{"compound": "monoclinic Cu(CO)(HSO4)", "space_group": "P21/c", "method": "r²SCAN+rVV10", "energy above hull [meV/atom]": 146, "cohesive energy [eV/atom]": 4.56, "density [g/cm³]": 2.76}
{"compound": "orthorhombic PbS (lead sulfide)", "space_group": "Cmcm", "method": "r²SCAN shifted to the HSE06 gap+SOC", "refractive index at long wavelengths": 3.66, "electronic permittivity": 13.4, "refractive index at 589 nm": 4.50, "birefringence at long wavelengths": 0.647, "birefringence at 589 nm": 0.927, "onset of direct absorption at 1 per μm [eV]": 1.34, "lab value": "PbS (Fm-3m): refractive index = 4.24 (at 1900 nm), electronic permittivity = 16.8 (single crystal, 298 K, infrared reflectivity oscillator fit)"}
{"compound": "monoclinic Hf6Ni2N (hafnium nickel nitride)", "space_group": "C2/m", "method": "r2SCAN", "volume [Å³/atom]": 17.2}
{"compound": "triclinic C6H4BClFIO2", "space_group": "P-1", "method": "r²SCAN+rVV10", "mean Bader charge (C) [e]": -0.05, "mean Bader charge (H) [e]": 0.23, "mean Bader charge (B) [e]": 2.30, "mean Bader charge (O) [e]": -1.40, "mean Bader charge (I) [e]": 1.10, "mean Bader charge (Cl) [e]": -0.53}